DFT results

[PET-OMat-S (machine-learned potential)] InGa2As2Sb (space group #44) (remark: without LO-TO splitting): highest zone-center phonon frequency = 240 cm-1